DFT results

Task: estimate the r²SCAN result for Ge substituting for Sb in CaFe4Sb12 (Im-3) (1 in 24) (remark: doubtful: the cells may be in different spin or electronic states, so their differences needn't come from the stated change).
Answer: spin polarisation in the vicinity of the Fermi level -40.93 %, total spin moment m_s of the cell 4.412 μB and largest on-site spin moment 1.388 μB

Q: What does LDA give for As substituting for Se (next to 3 Pt) in Sn3PtS6Se2 (P3m1) (1 in 6) (remark: doubtful: it includes the strain energy of another functional's geometry)?
A: The ΔE_sub is 0.74 eV.

Task: estimate the r²SCAN result for Zn₂TiO₄ (#74).
Answer: lattice parameter along the a axis 5.892 angstrom, unit cell dimension b 5.974 angstrom and c lattice constant 8.631 angstrom

Task: estimate the r²SCAN result for the (100) surface of NiBi (Cmcm) (5.5 Å film).
Answer: calculated band gap 0.00 eV
Experimentally, bulk NiBi (B8_1, P63/mmc) has a band gap of 0 eV (a metal, no gap).

Q: What does GGA-PBEsol give for ScZr₃O (#166)?
A: The density of states within about 0.4 eV of the Fermi energy is 0.967 states/eV per atom.

Task: estimate the MS-B86bl result for a neutral C-site vacancy in Ga₃SiCN₃ (#6) (periodic cell with 32 atoms).
Answer: total spin moment m_s of the cell 2 μB and largest on-site spin moment 0.196 μB

Q: What does r²SCAN give for a neutral In vacancy (site 1 of 3) in Sc2In3Ga3N8 (P3m1) (48-atom cell, from the pure elements)?
A: The formation energy is 6.31 eV.

Q: What does LDA give for HfZr2Se2Te4 (P1)?
A: The density of states within about 0.4 eV of the Fermi energy is 0.278 states/eV per atom.

Task: estimate the SevenNet-l3i5 (machine-learned potential) result for Hf6MnZn5 (Immm).
Answer: G_VRH 27.88 GPa, isotropic Young's modulus in the Voigt–Reuss–Hill (VRH) scheme 77.66 GPa, Poisson's ratio ν_H in the Hill approximation 0.393, longitudinal sound velocity v_l (polycrystalline) 3.722 km/s, transverse elastic wave velocity in the polycrystal 1.565 km/s and elastic Debye temperature θ_D 202.3 K

Q: What does PET-OMat-S (machine-learned potential) give for Rh₄NiZnIn₂ (#123)?
A: The G_VRH is 59.10 GPa, the isotropic Young's modulus in the Voigt–Reuss–Hill (VRH) scheme is 158.8 GPa, the C11 is 271.1 GPa, the C12 is 89.29 GPa, the C13 is 146.3 GPa and the C33 is 214.1 GPa.

Q: What does GGA-PBEsol give for a Bi substitutional on Si (next to 2 Co, 2 Ni and 1 Si) in Hf₂CoNi₃Si₄ (#115) (25% Bi substitution)?
A: The density of states within about 0.4 eV of the Fermi energy is 0.668 states/eV per atom, the spin polarisation in the vicinity of the Fermi level is -0.53 %, the total spin moment m_s of the cell is 0.297 μB and the largest on-site spin moment is 0.228 μB.

Q: What does r²SCAN give for a neutral O interstitial in YSc₂O₄ (#63) (periodic cell with 42 atoms)?
A: The maximum displacement of a host atom from its unrelaxed position is 0.841 angstrom.